| formula | space group | case | theory | remark | result | experimental value |
|---|---|---|---|---|---|---|
| rhombohedral BiScY2O6 | R3, no. 146 | - | DFT (PBE) | - | hole conductivity effective mass (directional harmonic mean) 2.463 mₑ | - |
| hexagonal WTi2C2Si | P6_3mc, no. 186 | - | PET-MAD-S 1.6 (machine-learned potential) | - | ΔHf -0.7 eV/atom | - |
| orthorhombic HfAl2BaO6 | Imm2, no. 44 | - | MACE-MPA-0+D3(BJ) (machine-learned potential) | without LO-TO splitting | ω_max(Γ) 763 1/cm | - |
| orthorhombic NbVSe4 | Cmmm, no. 65 | - | MS2 | - | electronic DOS in a window of about ±0.2 eV centered on the Fermi energy 0.537 states/eV per atom; spin polarisation near the Fermi level 40.48 %; largest atomic spin magnetic moment 1.436 μB | - |
| tetragonal Ga3As2Sb | I-4m2, no. 119 | - | RPBE | - | Voigt–Reuss–Hill shear modulus 33.56 GPa; Young's modulus (Voigt–Reuss–Hill average) 82.44 GPa; elastic constant C11 100.1 GPa; elastic constant C12 17.32 GPa; elastic constant C13 34.25 GPa; elastic constant C33 82.90 GPa | - |
| cubic IrSrBa2O6 | Fm-3m, no. 225 | - | DFT (PBEsol) | not the ground state; doubtful | electronic DOS in a window of about ±0.2 eV centered on the Fermi energy 0.356 states/eV per atom | - |
| hexagonal Pt3Ru5 | P-6m2, no. 187 | - | DFT (PBEsol) | - | elastic constant C33 521.4 GPa; elastic constant C44 50.42 GPa; ν_VRH 0.351; longitudinal wave speed cL in a polycrystal 5.329 km s⁻¹; transverse elastic wave velocity in the polycrystal 2.552 km s⁻¹; Debye temperature derived from elastic moduli 354.6 K | - |
| trigonal Re3WSe5Te3 | P3m1, no. 156 | - | optB88-vdW | doubtful: it includes the strain energy of another functional's geometry | ΔHf 0.0 eV/atom | - |
| monoclinic HfCl4 | P2/c, no. 13 | +1% uniaxial strain along [100] | HSE06@PBE | - | calculated band gap 5.4 eV | - |
| orthorhombic VTiHf2N4 | Cmmm, no. 65 | -1% biaxial strain in the (001) plane | DFT (PBEsol) | - | net magnetic moment μ 0.1 μ_B/atom | - |
| rhombohedral CdK2Se2O6 | R-3m, no. 166 | +0.5% biaxial strain in the (0001) plane | DFT (PBE) | - | total (electronic + ionic) dielectric constant 12 | - |
| orthorhombic MoW3S8 | Imm2, no. 44 | - | optB88-vdW | - | atomic volume 18 Å³/atom | - |
| cubic Ag2S | Pn-3m, no. 224 | - | r2SCAN+D3(BJ) | - | me* 0.36 mₑ | Ag2S (β): electron mass 0.23 m_e |
| Mo2Cr2CN3 | P-3m1 | - | r2SCAN meta-GGA | - | electronic DOS in a window of about ±0.4 eV centered on the Fermi energy 0.482 states/eV per atom | - |
| orthorhombic Au2Ag | Cmcm, no. 63 | +1% biaxial strain in the (001) plane | PET-MAD-S 1.6 (machine-learned potential) | - | atomic volume 18 Å³/atom | - |
| tetragonal TaLuO4 | P-4m2, no. 115 | at 12 GPa | DFT (PBE) | - | calculated band gap 2.1 eV | - |